r2SCAN meta-GGA run on Lu₂Pd₂In (P4/mbm) finished: bulk modulus B = 101 GPa
HSE06 hybrid DFT run on Ba₂TaGaAs₄ (I4̄) finished: calculated bandgap = 0.62 eV
r²SCAN+rVV10 run on Lu3RhS6 (Fdd2) finished: E_form = -1.83 eV/atom
r2SCAN meta-GGA run on Pt₅InSi (P4/mmm) finished: modulus of elasticity in shear = 75 GPa, E = 202 GPa
r2SCAN meta-GGA run on LaCoGa (C2/m) finished: theoretical density = 7.41 g/cc, E_compound − E_competing phases = 57 meV/atom, E_coh = 4.24 eV/atom
optB86b-vdW run on Cu₄Zn (I4/mmm) finished: average volume per atom = 12.1 Å^3/atom
r2SCAN meta-GGA run on K₄Zn₅Mo₆O₂₅ (R3) finished: average volume per atom = 17.6 Å^3/atom
HSE06+D3 run on BaCu2TeSe (Pnma) finished: E_form = -1.06 eV/atom
r2SCAN meta-GGA run on NaBa₂Sr₂SiS₄ (I4̄) finished: modulus of elasticity in shear = 23 GPa, E = 58 GPa
r²SCAN+rVV10 run on Ag₉Te₄ (I4₁22) finished: net spin moment = 0.00 μ_B/atom
r2SCAN meta-GGA run on FeMoN₂ (P6₃/mmc) finished: theoretical density = 7.69 g/cc, E_compound − E_competing phases = -15 meV/atom, E_coh = 5.37 eV/atom, DOS at E_F = 0.38 per eV per atom
r2SCAN meta-GGA run on NbWRe2 (Fm-3m) finished: calculated bandgap = 0.00 eV
r²SCAN+rVV10 run on Cs6TlPb5Br18 (P-1), (10-1) surface (remark: may be polar) finished: specific surface energy = 0.26 J m⁻²
r²SCAN+rVV10 run on Nd₇B₈C₈Te₂SeS₂ (P1) finished: average volume per atom = 15.3 Å^3/atom
r2SCAN meta-GGA run on Zr3TiO (Pm-3m) finished: average volume per atom = 17.9 Å^3/atom
r²SCAN+rVV10 run on TiSiTe₄ (Cmc2₁) finished: theoretical density = 5.86 g/cc, E_compound − E_competing phases = 46 meV/atom, E_coh = 3.68 eV/atom